DFT results

With r2SCAN-D4//ωB97X-D3(BJ), we obtain for the removal of one chlorine atom from an isolated RuFCl2 molecule to leave RuFCl (remark: not checked against measurements) a bond dissociation energy at 0 K of 2.80 eV.
Calculations on the reaction In (second layer) + Ge (top layer) → In (top layer) + Ge (second layer) (direct exchange between the top two layers; the two bonded atoms swap places directly, with no adatom or vacancy to help) on otherwise bare Si(001)-2×1 surface with a full top layer of Ge atoms (periodic surface cell, 2.36 nm²) with HSE06-D3(BJ)//r2SCAN+rVV10 (remark: not checked against measurements; its electronic state is in doubt) yield a ΔrE of -0.72 eV.
Calculations on the reaction O-H* + Hf(NMe2)4 → O-Hf(NMe2)3* + HNMe2 (Hf(NMe2)4 = tetrakis(dimethylamido)hafnium) at a full inhibitor layer of acetic acid (bound by AcOH + OH* → C2H3O2* + H2O; 4.5 per nm²), less one molecule per cell, on hydroxylated monoclinic ZrO2(-111), with 4.5 bridging OH per nm² (1.33 nm² cell, gas at 10 Pa) with transition-state theory on rev-vdW-DF2//r2SCAN+rVV10 (remark: not checked against measurements; from a constrained structure, not a true saddle; with estimated vibrations) yield a log10 of the back-reaction rate constant in s⁻¹ at 250 °C of 11.6 and a log10 of the reactive sticking coefficient at 250 °C of -4.8.
Calculations on a Zn atom (bonded to 4 O at 1.94 to 2.11 Å) in amorphous In-Ga-Zn oxide (In:Ga:Zn = 5:1:3) (defect-free, quenched sample 3) with r2SCAN (remark: such values missed their lab check; a learned potential made the glass) yield a C_Q(⁶⁷Zn) of 14.6 MHz and an EFG asymmetry parameter η of 0.77.
Calculations on the reaction HfCl4 → HfCl3* + Cl* at a full inhibitor layer of butanethiol (bound by BuSH → C4H9S* + H*; 4.4 per nm²) on clean NiSi(010) (Pnma setting, b the shortest axis) (simulation cell cross-section 1.13 nm²) with rev-vdW-DF2//r2SCAN+rVV10 (remark: not checked against measurements; other bonds change too; the slab has a lower form) yield a ΔE, separated reactants → adsorbed products of 0.38 eV.
Calculations on Ti impurity at the Sigma 3 (111) symmetric tilt boundary about [1-10] in bcc W (one segregated atom for every 0.70 nm² of boundary) with PBEsol (remark: only its sign in r2SCAN was checked against measurements) yield a Rice-Wang embrittlement energy per solute atom, signed negative for embrittlers and positive for cohesion enhancers, solute at its lowest-energy site on either fracture surface of -0.64 eV.
Calculations on the mean line of the regular O atoms inside the amorphous SiO2 in a stack of Si(110)–SiO2 interface model 2 with PBEsol on HSE06 geometries (remark: one small model of the interface) yield an atom-to-atom standard deviation σ of the O 1s chemical shift (initial state) of 0.17 eV.
Calculations on the aqueous conversion of [MoF4(H2O)2] (octahedral, triplet) to [MoF4(H2O)2] (octahedral, singlet) with PBE0-D3(BJ)/SMD//B3LYP-D4 with no outer waters (remark: not checked against measurements; a structure keeps a stray imaginary mode) yield a standard-state Gibbs free energy change (25 °C) of 85.0 kJ mol⁻¹.
Calculations on an ordered monolayer of the phosphonic acid C4H11O3P (R-PO(OH)2 → RPO3* + H2, R = butyl) on Cu(111) (clean surface) (5.21 × 10¹⁴ molecules/cm², 2 per cell) with rev-vdW-DF2 (remark: includes a rearrangement of the surface; without spin, though the layer may be magnetic) yield a count of tail torsion angles in the gauche state of 0 per cell, a number of adsorbate–surface bonds averaged over the molecules of 5 per molecule and a mean bond length between adsorbate O and surface Cu of 2.02 Å.
Calculations on *CH2CHC + *O → *CH2CC + *OH on Ir(211) with RPBE//rev-vdW-DF2 yield an activation energy Ea (reference: reactants adsorbed separately) of 1.79 eV.
Calculations on the gas-phase reaction InMe2(OMe) → InMe2 + OMe with a collision-limit estimate on r2SCAN-D4//PBE0-D3(BJ) (remark: not checked against measurements) yield a log10(k∞,max/s⁻¹) at 200 °C of -15.2, a log10(k∞,max/s⁻¹) at 300 °C of -9.3 and a log10(k∞,max/s⁻¹) at 400 °C of -5.1.
With HSE06 on r2SCAN geometries, we obtain for an O atom (neighbours Zn at 1.93 Å (which has 3 O), Zn at 1.95 Å (4 O), Zn at 2.00 Å (4 O), Zn at 2.14 Å (5 O); 3.65 Å from the defect) at an O vacancy (charge +1; the missing O was bonded to 5 Zn; nearest metals Zn at 2.2 Å, Zn at 2.2 Å, Zn at 2.3 Å, Zn at 2.4 Å and Zn at 2.7 Å) in amorphous GaZnO_x (Ga/Zn = 1/5) (remark: a learned potential made the glass; it may ionize in a larger cell; this form is never the stable one in HSE06) a s-orbital spin population in the atom's PAW sphere of 0.005 electrons and a p contribution to the atom's net spin in its projector augmented-wave (PAW) sphere of 0.042 electrons.
With CCSD(T)//ωB97X-D3(BJ), we obtain for the gas-phase dissociative ionization e⁻ + HfCp(NH2) → Hf(NH2) + Cp⁺ + 2 e⁻ (remark: not checked against measurements) an Eth (thermochemical, 0 K) of 12.69 eV.
With r2SCAN, we obtain for an O atom (bonded to 4 Zn; 2.86 Å from the defect) at an O vacancy holding two H (charge 0; as two H on metals; the missing O was bonded to 1 Ga and 3 Zn; nearest metals Zn at 1.6 Å, Ga at 1.9 Å, Zn at 1.9 Å, Zn at 3.0 Å and Zn at 3.2 Å) in amorphous GaZnO_x (Ga/Zn = 1/2) (remark: such values missed their lab check; a learned potential made the glass) an oxygen-17 quadrupolar coupling C_Q of 1.69 MHz and an EFG asymmetry parameter η of 0.44.
With PBE0-D3(BJ)/SMD//B3LYP-D4 with no outer waters, we obtain for the displacement of 2 H2O from aqueous [Fe(H2O)6]³⁺ by one C2H6O2 to form [Fe(C2H6O2)(H2O)4]³⁺ (ligand, in any protonation state: ethylene glycol) (remark: the same calculation in ωB97M-V/SMD missed its lab check; the method's mean absolute error on like measurements is 8.8 log units) a log₁₀ K_bind (25 °C) of 0.6.
With ωB97M-V//ωB97X-D3(BJ), we obtain for gaseous Mn(CO)3⁻ (triplet, anion of: tricarbonylmanganese) (remark: a ground state's spin is unsure; spin-contaminated) an E_elec(S = 2) − E_elec(S = 1) of 0.09 eV.
Calculations on Lu on Al's site paired with one Al vacancy in Al2Lu [Fd-3m] with RPBE + transition-state theory with r2SCAN vibrations (remark: the same calculation in r2SCAN missed its lab check on diffusion in compounds) yield a lg D of the migrating defect, D in cm² s⁻¹, 300 °C of -11.7.
With RPBE on r2SCAN geometries, we obtain for Ge on Mo's site at the coherent twin boundary on (112) in Mo [Im-3m] (remark: not checked against measurements) a segregation energy at the site closest to the fault plane (negative = bound) of -0.065 eV and a ΔE_seg (most favorable site near the fault, negative = segregation favored) of -0.218 eV.
With RPBE//r2SCAN+rVV10, we obtain for the reaction Cl(g) → Cl(surface) on Ru(0001) precovered with 1/4 ML O in hcp hollow sites (2×2) after adsorption of 11.9 Cl atoms per nm² (1.01 nm^2 surface supercell) (remark: r2SCAN+rVV10 missed its lab check; a rebuilt layer, which a real surface needn't reach) an average reaction energy from zero to this coverage of -2.06 eV.
With PBEsol, we obtain for Mg-Ti co-doped wurtzite AlN with 16.7% Mg and 16.7% Ti on the cation sites ((0001) film, +1% biaxial strain, one Al32Mg8Ti8N48 SQS) (remark: the same calculation in r2SCAN+rVV10 missed its lab check) a high-frequency dielectric constant perpendicular to the c axis of 5.43 and a high-frequency dielectric constant parallel to the c axis of 5.84.
Calculations on the gas-phase dissociation SiH3Me → SiH2Me + H with B2GP-PLYP-D3(BJ)//ωB97X-D3(BJ) (remark: not checked against measurements) yield a bond dissociation energy at 0 K of 3.85 eV.
With r2SCAN on r2SCAN+rVV10 geometries, we obtain for a surface O atom (bonded to H and Hf, and to Zr of the adsorbate; level with the adsorbate-free surface's top heavy atom; one of 2 alike) beside reacted Zr(NMe2)4 (turned into C8H25N4Zr (with H from the slab, on Hf and O)) on non-crystalline HfO2 carrying 6.7 OH per nm² of surface (adsorbed at an areal density of 0.84/nm²) (remark: one small patch, and a learned potential made the glass; other products may be lower) a net Bader charge of the oxygen atom in the ground state of -1.34 e, a Bader charge on O in the core-hole state, including the charge of the hole of -0.82 e and a range of initial-state O 1s core-level shifts among like atoms (max − min) of 0.11 eV.
With r2SCAN, we obtain for an O atom (bonded to 1 Ga and 3 Zn; 2.91 Å from the defect) at an O vacancy holding one H (charge -1; as H on metal; the missing O was bonded to 1 In and 2 Zn; nearest metals Zn at 1.9 Å, Zn at 2.2 Å, In at 2.4 Å, In at 2.8 Å and Zn at 3.1 Å) in amorphous In-Ga-Zn oxide (In:Ga:Zn = 2:1:3) (remark: not checked against measurements; a learned potential made the glass; it may ionize in a larger cell; metals trap two of the electrons, and in HSE06 such forms are almost never as stable as charge +1; without the cell's charged background, about 0.2 eV higher per unit of positive charge; with the core hole its sign may differ) an initial-state O 1s core-level shift (CLS) from the mean O binding energy in the defect-free film of 0.11 eV and an initial-state ΔBE(O 1s) vs. the same atom without the defect of 0.05 eV.
With PBEsol ΔSCF on r2SCAN geometries, we obtain for an O atom (bonded to 1 Al at 1.87 Å and 3 Mo at 2.06 to 2.29 Å; 2.9 Å from the defect's centre; 1.4 Å outside the electrode's outer plane) at interstitial H (1.1 Å outside the electrode's outer plane) in a stack of a-Al2O3 between two Mo(110) contacts (6.2 extra O/nm²) (remark: atoms' shifts narrowly missed their lab check; one small model of the interface; the stack has a lower, rebuilt form; the oxide's binding energies are probably too high) an O 1s core-electron binding energy (CEBE) from the Fermi level, with one-line calibration to experiment of 531.04 eV.
Calculations on Al on Ga's site next to a vacancy of O in InGaZnO4 [P2/m] (with its cations ordered, on the O site with 1 Ga + 3 In neighbours at a mean 2.15 Å, net spin 0 μB at charge +2 and 1 μB at charge +1) with HISS (remark: one charge is never the lowest (negative U); the pair isn't bound at some charges) yield a generalized coordinate change ΔQ, charge states +2/+1 of 3.74 amu^½ Å and a ΔR_max between charge states +2 and +1 of 0.19 Å.
With r2SCAN+rVV10, we obtain for tetragonal (P42/nmc) Hf0.5Zr0.5O2 with Al on 6.25% of the cation sites, Ga on 6.25% of the cation sites and compensating vacancies on 3.12% of the O sites (stress-free, one quasi-random Hf14Zr14Al2Ga2O62 cell) (remark: this method missed its lab check; the tetragonal cell is distorted, and is tetragonal only on average) a direction-averaged clamped-strain static permittivity of 29.1, a lowest principal static dielectric constant at constant strain of 18.6, an ε2^S (static, ε1^S ≤ ε2^S ≤ ε3^S, principal values) of 27.7 and a largest principal static εr at constant strain of 41.0.
Calculations on Si on the Rh site in rhodium silicide (RhSi) [P2_13] with LAK + defect scattering theory (remark: not checked against measurements; only the initial slope, as a whole at.% may add far less; may not be converged with the cell's size) yield a residual resistivity increase per at.% of defects, dilute limit of 762 μΩ cm per at.%.
With HSE06//r2SCAN+rVV10, we obtain for a rearranged configuration of the OH-covered amorphous SiO2 surface after exchange of 1.4 OH groups per nm² for Cl (1.45 nm^2 surface supercell) (remark: one patch of a glass that a learned potential made) a surface-modification-induced change in vacuum level relative to the electrostatic potential at the slab center of 0.27 eV.
Calculations on a pair made of a Sn vacancy and an interstitial H atom in rutile tin dioxide [P4_2/mnm] (charge -2, spin 1/2, about C1 symmetry, nucleus: Sn with 6 O at 1.95 to 2.09 Å, 4.74 Å from the atom with the most spin) with HSE06 (remark: the isotropic part lacks core polarization) yield a smallest-magnitude ¹¹⁹Sn A-tensor principal component of 10.4 MHz, an intermediate-magnitude principal component of the tin-119 hyperfine interaction of 13.1 MHz and an A(¹¹⁹Sn) principal value (largest in magnitude) of 13.2 MHz.
With r2SCAN, we obtain for an O atom (neighbours Ga at 1.78 Å (which has 3 O), Zn at 2.00 Å (4 O), In at 2.11 Å (5 O); 2.96 Å from the defect) at an O vacancy (charge +1; the missing O was bonded to 1 In, 1 Ga and 2 Zn; nearest metals Ga at 1.9 Å, Zn at 2.0 Å, Zn at 2.4 Å, In at 2.6 Å and In at 3.4 Å) in amorphous indium gallium zinc oxide with an atomic ratio of In:Ga:Zn = 3:1:2 (remark: a learned potential made the glass; this form is never the stable one in HSE06) a s-orbital spin population in the atom's PAW sphere of 0.006 electrons and a p contribution to the atom's net spin in its projector augmented-wave (PAW) sphere of 0.079 electrons.
Calculations on the band of the symmetric Si-H stretch of SiH2 bonded to C and Si (one mode per cell) at the reacting site after the step Si2H6(g) → Si2H5* + H* (at the two atoms of one dimer (bare Si and bare C)) on clean Si(001)-2×1 (2.4 nm² cell) with rev-vdW-DF2 (remark: not checked against measurements; the product may have lower forms) yield an IR intensity per cell from the dynamic dipole normal to the surface of 14 km/mol.
Calculations on ZrO2 (Pca2₁) doped with Ce at 6.25% of the cation sublattice ((111) film with εxx = εyy = +3% in the film plane, one quasirandom Zr30Ce2O64 supercell, monodomain, index 1 for the long axis, index 3 for the polarization direction relative to fluorite) with r2SCAN (remark: not checked against measurements; the polar phase is strongly distorted) yield a clamped-film piezoelectric coefficient d33,f along the film normal of 4.46 pm/V.